Hf2Sn3Ta2O12 (R3m)
functional: r2SCAN+rVV10
net magnetization: 0.00 μ_B/atom